Calculated properties

HSE12 run on Ga2 La1 Sc1 [Fm-3m] finished: electronic DOS in a window of about ±0.4 eV centered on the Fermi energy = 0.346 states/eV per atom
PBEsol run on Al5PSbAs3 [Cm] finished: ρ_calc = 3.615 g/cm^3, avg. NN distance rNN = 2.447 Å, unit cell dimension a = 21.10 Å, lattice parameter b = 4.056 Å, unit cell dimension c = 5.716 Å, angle between the a and c axes of the conventional cell = 105.7 deg
MACE-MPA-0 (machine-learned potential) run on HfTi2Se [Cmcm], (110) surface, 9.9 Å film finished: E_surf = 1.53 J/m^2
r2SCAN+D3(BJ) run on Cl2 Nb1 Se2 [P-1], sheet, 1 layer finished: electron affinity = 4.12 eV
mTASK run on K2 Pd3 Te4 [Fmmm], (001) surface, 6.7 Å film finished: electron affinity = 1.96 eV
r2SCAN+rVV10 run on delafossite PdCoO2, Be substitutional on Co, 1 in 7 finished: ΔE_sub = -1.99 eV
PBEsol run on O1 Sc3 Sn1 [P4/mbm], (101) surface, 12.7 Å film finished: calculated energy band gap = 0.00 eV
PBEsol run on As1 Li9 Sb2 [Immm] finished: bulk elastic modulus = 35 GPa
HSE06 run on Al1 Ni8 [I4/mmm], (001) surface, 5.2 Å film (remark: doubtful: the run may have ended in a false, metastable or unconverged electronic or spin state) finished: net spin moment = 0.74 μB/atom
PBEsol run on Ag3 In1 Mg2 [P-3m1], (10-10) surface, 16.2 Å film finished: E_surf = 0.96 J/m^2
HSE06 run on In2 O7 Si2 [Fd-3m], Au substitutional on Si, 1 in 8 finished: calculated largest gap near EF = 2.042 eV, calculated E_LUMO − E_HOMO = 2.042 eV, total magnetization of the cell = 1 μ_B, maximum local spin moment = 0.380 μ_B
r²SCAN run on Au4 Ca3 Ge2 [C2/m], neutral vacancy on the Au sublattice (9-fold site), 36-atom cell finished: mean outward NN displacement Δr around the defect = -0.034 Å, maximum change in position of a host atom = 0.126 Å